Simulation summary

tetragonal manganese plutonium nitride (Mn2Pu3N6) (I4/mmm, tetragonal); r²SCAN; electrons per atom (filled shells, Mn 3d) 5.1; band centre from the Fermi level (filled shells, Mn 3d) -3.72 eV; electrons per atom (filled shells, Pu 6d) 1.5; band centre from the Fermi level (filled shells, Pu 6d) -3.83 eV; electrons per atom (filled shells, Pu 5f) 5.1; band centre from the Fermi level (filled shells, Pu 5f) -1.31 eV
orthorhombic magnesium nickel platinum oxide (MgNiPt2O6) (Cmmm, orthorhombic); r2SCAN+U; electrons per atom (filled shells, Ni 3d) 8.4; band centre from the valence band top (filled shells, Ni 3d) -1.80 eV; electrons per atom (filled shells, Pt 5d) 7.6; band centre from the valence band top (filled shells, Pt 5d) -3.80 eV; electrons per atom (filled shells, O 2p) 5.0; band centre from the valence band top (filled shells, O 2p) -4.18 eV
trigonal intermetallic Rb2PbSnBi2 (P3m1, trigonal); r2SCAN+rVV10; electrons per atom (filled shells, Rb 4p) 6.0; band centre from the valence band top (filled shells, Rb 4p) -12.57 eV; electrons per atom (filled shells, Pb 6s) 1.8; band centre from the valence band top (filled shells, Pb 6s) -8.31 eV; electrons per atom (filled shells, Pb 6p) 2.5; band centre from the valence band top (filled shells, Pb 6p) -2.06 eV
tetragonal rubidium zinc fluoride (Rb4Zn3F10) (I4/mmm, tetragonal); r²SCAN; electrons per atom (filled shells, Rb 4p) 6.0; band centre from the valence band top (filled shells, Rb 4p) -7.81 eV; electrons per atom (filled shells, Zn 3d) 10; band centre from the valence band top (filled shells, Zn 3d) -3.24 eV; electrons per atom (filled shells, F 2p) 5.8; band centre from the valence band top (filled shells, F 2p) -2.27 eV
triclinic intermetallic La3RuSn (P-1, triclinic); r²SCAN; electrons per atom (filled shells, Sn 5s) 1.4; band centre from the Fermi level (filled shells, Sn 5s) -7.26 eV; electrons per atom (filled shells, Sn 5p) 2.9; band centre from the Fermi level (filled shells, Sn 5p) -1.93 eV
tetragonal intermetallic Ca2IrGa12 (P4/mmm, tetragonal); r²SCAN; electrons per atom (filled shells, Ir 5d) 8.1; band centre from the Fermi level (filled shells, Ir 5d) -2.89 eV; electrons per atom (filled shells, Ga 4s) 1.1; band centre from the Fermi level (filled shells, Ga 4s) -6.69 eV; electrons per atom (filled shells, Ga 4p) 2.2; band centre from the Fermi level (filled shells, Ga 4p) -3.60 eV
monoclinic Ag2CrO2(PO4) (C2/m, monoclinic); r2SCAN+U; electrons per atom (filled shells, O 2p) 4.9; band centre from the valence band top (filled shells, O 2p) -4.15 eV
C14H12Br2CdN4S2 (P-1); r2SCAN+rVV10; electrons per atom (filled shells, H 1s) 0.6; band centre from the valence band top (filled shells, H 1s) -6.61 eV; electrons per atom (filled shells, S 3p) 4.4; band centre from the valence band top (filled shells, S 3p) -1.89 eV; electrons per atom (filled shells, Br 4p) 5.7; band centre from the valence band top (filled shells, Br 4p) -1.35 eV
HfZrCN (R3m); r²SCAN; electrons per atom (filled shells, N 2p) 4.2; band centre from the Fermi level (filled shells, N 2p) -5.00 eV
tetragonal intermetallic Nb2Ni2Ru (P4/mbm, tetragonal); r²SCAN; electrons per atom (filled shells, Nb 4d) 4.3; band centre from the Fermi level (filled shells, Nb 4d) -2.69 eV; electrons per atom (filled shells, Ni 3d) 8.7; band centre from the Fermi level (filled shells, Ni 3d) -2.64 eV; electrons per atom (filled shells, Ru 4d) 7.3; band centre from the Fermi level (filled shells, Ru 4d) -2.11 eV
Ba2PdGa7 (P-4m2); r²SCAN; electrons per atom (filled shells, Ba 5p) 5.9; band centre from the Fermi level (filled shells, Ba 5p) -13.54 eV; electrons per atom (filled shells, Pd 4d) 9.4; band centre from the Fermi level (filled shells, Pd 4d) -3.01 eV; electrons per atom (filled shells, Ga 4s) 1.1; band centre from the Fermi level (filled shells, Ga 4s) -6.36 eV
Remeika phase Nd3Co4Sn13 (Pm-3n, cubic); r²SCAN; electrons per atom (filled shells, Nd 5d) 2.4; band centre from the Fermi level (filled shells, Nd 5d) -2.83 eV; electrons per atom (filled shells, Co 3d) 8.1; band centre from the Fermi level (filled shells, Co 3d) -1.64 eV; electrons per atom (filled shells, Sn 5s) 1.5; band centre from the Fermi level (filled shells, Sn 5s) -7.28 eV
trigonal Rb2Hf(PO4)2 (P-3, trigonal); r²SCAN; electrons per atom (filled shells, Rb 4p) 6.0; band centre from the valence band top (filled shells, Rb 4p) -8.56 eV; electrons per atom (filled shells, Hf 5d) 1.7; band centre from the valence band top (filled shells, Hf 5d) -3.93 eV; electrons per atom (filled shells, P 3p) 1.0; band centre from the valence band top (filled shells, P 3p) -4.71 eV
trigonal actinium iron plutonium oxide (AcFePuO6) (P312, trigonal); r2SCAN+U; electrons per atom (filled shells, Pu 6d) 1.6; band centre from the valence band top (filled shells, Pu 6d) -3.94 eV; electrons per atom (filled shells, Pu 5f) 4.7; band centre from the valence band top (filled shells, Pu 5f) -2.14 eV; electrons per atom (filled shells, O 2p) 4.7; band centre from the valence band top (filled shells, O 2p) -2.79 eV
tetragonal chromium rhenium oxide (Cr2ReO6) (P42/mnm, tetragonal); r2SCAN+U; electrons per atom (filled shells, Cr 3d) 4.0; band centre from the valence band top (filled shells, Cr 3d) -3.07 eV; electrons per atom (filled shells, Re 5d) 4.1; band centre from the valence band top (filled shells, Re 5d) -5.58 eV; electrons per atom (filled shells, O 2p) 4.9; band centre from the valence band top (filled shells, O 2p) -4.56 eV
orthorhombic LiSCN (Pnma, orthorhombic); r²SCAN; electrons per atom (filled shells, C 2p) 2.1; band centre from the valence band top (filled shells, C 2p) -4.62 eV; electrons per atom (filled shells, N 2p) 3.8; band centre from the valence band top (filled shells, N 2p) -4.01 eV; electrons per atom (filled shells, S 3p) 4.3; band centre from the valence band top (filled shells, S 3p) -2.51 eV
tetragonal intermetallic FeNi12In3 (P4/mmm, tetragonal); r²SCAN; electrons per atom (filled shells, Ni 3d) 8.9; band centre from the Fermi level (filled shells, Ni 3d) -1.92 eV; electrons per atom (filled shells, Fe 3d) 6.6; band centre from the Fermi level (filled shells, Fe 3d) -3.61 eV; electrons per atom (filled shells, In 5s) 1.3; band centre from the Fermi level (filled shells, In 5s) -6.73 eV
monoclinic intermetallic Ni2Ru2Rh (C2/m, monoclinic); r²SCAN; electrons per atom (filled shells, Ni 3d) 8.8; band centre from the Fermi level (filled shells, Ni 3d) -2.06 eV; electrons per atom (filled shells, Ru 4d) 7.2; band centre from the Fermi level (filled shells, Ru 4d) -3.26 eV; electrons per atom (filled shells, Rh 4d) 8.2; band centre from the Fermi level (filled shells, Rh 4d) -3.51 eV
tetragonal intermetallic SrGa2Al2 (P4/nmm, tetragonal); r²SCAN; electrons per atom (filled shells, Ga 4s) 1.1; band centre from the Fermi level (filled shells, Ga 4s) -6.80 eV; electrons per atom (filled shells, Ga 4p) 2.5; band centre from the Fermi level (filled shells, Ga 4p) -3.13 eV; electrons per atom (filled shells, Al 3p) 2.2; band centre from the Fermi level (filled shells, Al 3p) -3.64 eV
tetragonal intermetallic CaAu8Al4 (I4/mmm, tetragonal); r²SCAN; electrons per atom (filled shells, Au 5d) 9.7; band centre from the Fermi level (filled shells, Au 5d) -5.12 eV; electrons per atom (filled shells, Al 3p) 2.6; band centre from the Fermi level (filled shells, Al 3p) -4.38 eV
tetragonal Cs2TcCl5F (I4mm, tetragonal); r2SCAN+rVV10; electrons per atom (filled shells, F 2p) 5.6; band centre from the valence band top (filled shells, F 2p) -3.58 eV
tetragonal intermetallic Ba2Au4In3Ga (P-4m2, tetragonal); r²SCAN; electrons per atom (filled shells, In 5p) 2.4; band centre from the Fermi level (filled shells, In 5p) -2.70 eV; electrons per atom (filled shells, Ga 4s) 1.5; band centre from the Fermi level (filled shells, Ga 4s) -5.78 eV; electrons per atom (filled shells, Ga 4p) 2.4; band centre from the Fermi level (filled shells, Ga 4p) -2.60 eV
tetragonal intermetallic LaIrAuGa2 (P4/nmm, tetragonal); r²SCAN; electrons per atom (filled shells, La 5d) 2.0; band centre from the Fermi level (filled shells, La 5d) -2.69 eV; electrons per atom (filled shells, La 4f) 0.2; band centre from the Fermi level (filled shells, La 4f) -1.79 eV; electrons per atom (filled shells, Ir 5d) 8.1; band centre from the Fermi level (filled shells, Ir 5d) -2.56 eV
orthorhombic ordered La2Se0.5S2.5 (Immm, orthorhombic); r2SCAN+rVV10; electrons per atom (filled shells, La 5d) 1.7; electrons per atom (filled shells, La 4f) 0.2; band centre from the valence band top (filled shells, La 4f) -1.00 eV; electrons per atom (filled shells, Se 4p) 4.7; band centre from the valence band top (filled shells, Se 4p) -1.93 eV; electrons per atom (filled shells, S 3p) 4.7
tetragonal lanthanum rhodium copper phosphide (LaRhCuP2) (I-4m2, tetragonal); r²SCAN; electrons per atom (filled shells, La 5d) 2.3; band centre from the Fermi level (filled shells, La 5d) -3.33 eV; electrons per atom (filled shells, La 4f) 0.2; band centre from the Fermi level (filled shells, La 4f) -2.27 eV; electrons per atom (filled shells, Rh 4d) 8.4; band centre from the Fermi level (filled shells, Rh 4d) -2.90 eV
tetragonal intermetallic Ca2Ag4InGa3 (P-4m2, tetragonal); r²SCAN; electrons per atom (filled shells, Ag 4d) 9.7; band centre from the Fermi level (filled shells, Ag 4d) -5.32 eV; electrons per atom (filled shells, In 5s) 1.3; band centre from the Fermi level (filled shells, In 5s) -5.65 eV; electrons per atom (filled shells, In 5p) 2.4; band centre from the Fermi level (filled shells, In 5p) -2.93 eV
tetragonal strontium aluminum silicide (SrAl3Si) (I4mm, tetragonal); r²SCAN; electrons per atom (filled shells, Al 3p) 2.3; band centre from the Fermi level (filled shells, Al 3p) -3.75 eV; electrons per atom (filled shells, Si 3p) 3.2; band centre from the Fermi level (filled shells, Si 3p) -3.69 eV
monoclinic GeVSe3 (P21/m, monoclinic); r2SCAN+rVV10; electrons per atom (filled shells, Ge 4s) 1.6; band centre from the Fermi level (filled shells, Ge 4s) -7.91 eV; electrons per atom (filled shells, Ge 4p) 2.1; electrons per atom (filled shells, V 3d) 3.7; band centre from the Fermi level (filled shells, V 3d) -1.68 eV; electrons per atom (filled shells, Se 4p) 4.4
monoclinic rubidium lanthanum cerium telluride (Rb3LaCe2Te6) (C2/m, monoclinic); r2SCAN+rVV10; electrons per atom (filled shells, Rb 4p) 6.0; band centre from the valence band top (filled shells, Rb 4p) -11.52 eV; electrons per atom (filled shells, La 5d) 1.8; electrons per atom (filled shells, La 4f) 0.2; band centre from the valence band top (filled shells, La 4f) -1.47 eV; electrons per atom (filled shells, Ce 5d) 1.8
trigonal GaAmTeO6 (P-31c, trigonal); r²SCAN; electrons per atom (filled shells, Am 5f) 6.2; band centre from the valence band top (filled shells, Am 5f) -0.66 eV; electrons per atom (filled shells, Te 5s) 0.7; band centre from the valence band top (filled shells, Te 5s) -10.90 eV; electrons per atom (filled shells, Te 5p) 1.2; band centre from the valence band top (filled shells, Te 5p) -6.94 eV
cubic intermetallic CePuAl4 (F-43m, cubic); r²SCAN; electrons per atom (filled shells, Pu 5f) 5.5; band centre from the Fermi level (filled shells, Pu 5f) -0.88 eV; electrons per atom (filled shells, Al 3p) 2.0; band centre from the Fermi level (filled shells, Al 3p) -2.97 eV
orthorhombic SrGe2B2O8 (Pnma, orthorhombic); r²SCAN; electrons per atom (filled shells, Ge 4s) 0.5; band centre from the valence band top (filled shells, Ge 4s) -7.92 eV; electrons per atom (filled shells, Ge 4p) 1.0; band centre from the valence band top (filled shells, Ge 4p) -4.55 eV; electrons per atom (filled shells, B 2p) 1.0; band centre from the valence band top (filled shells, B 2p) -5.18 eV